With r2SCAN, we obtain for TiVC₂ in P6₃/mmc, No. 194 an E_form of -0.77 eV atom⁻¹.
With r2SCAN, we obtain for TaRu₃In₂ in P4/mmm, No. 123 a frequency of the lowest Γ-point optical mode (negative values denote imaginary frequencies) of 83.64 cm⁻¹.